DFT results

formula, space group, system, theory, result, measured
LiMoNaO4, Imma, -, r2SCAN, heat of formation -2.27 eV atom⁻¹, -
RbLa(CO3)2, R-3m, -, r2SCAN, density 3.51 g/cm^3; cohesive energy E_c 5.96 eV atom⁻¹, -
Li2BeCl4, Pnma, -, r2SCAN0, calculated smallest valence-to-conduction band separation at the same k-point 9.05 eV; density 2.10 g/cm^3; energy above the lowest-energy combination of other phases -11 meV per atom, -
C2MoPr2, P4_2/mnm, -, r2SCAN, G-modulus 65 GPa; modulus of elasticity 166 GPa, -
AlCrO3, P2_1/m, -, r2SCAN+U, largest atomic magnetic moment 2.37 μ_B; μ_0M_s 0.00 T; FM stabilisation energy against the most favourable competing order -7.4 meV per magnetic atom, -
NaO4V2, Pmc2_1, -, r2SCAN+U, density 4.43 g/cm^3; energy above the lowest-energy combination of other phases -2 meV per atom, -
F6LuTl, P-6, start: r²SCAN, G₀W₀@r2SCAN, minimum direct band gap E_g (G0W0 on r2SCAN) 6.62 eV; minimum direct gap minus fundamental gap from G0W0 on top of r2SCAN 0.05 eV, -
Ca3Co3Fe2O12, Pm, -, r2SCAN+U, largest atomic magnetic moment 3.41 μ_B; μ_0M_s 0.40 T; absolute DOS spin polarization at E_F 100 %; FM stabilisation energy against the most favourable competing order -46 meV per magnetic atom, -
Br6InLi2Sc, P-3, -, r2SCAN+rVV10, heat of formation -1.59 eV atom⁻¹, -
TlHg2GaSe4, I222, "gap: HSE06, wavelength: 589, thickness: 500", "r2SCAN with independent particles and HSE06's gap, at long wavelengths", zero-frequency IPA refractive index n(0) 2.65; independent-particle birefringence Δn in the long-wavelength limit 0.404, -
BaCu2SnSe4, Ama2, -, HSE06, calculated smallest valence-to-conduction band separation at the same k-point 1.57 eV, band gap 1.72 eV (orthorhombic)
Li2MnOS, Imma, -, r2SCAN, largest atomic magnetic moment 3.77 μ_B; μ_0M_s 0.00 T; FM stabilisation energy against the most favourable competing order -219 meV per magnetic atom, -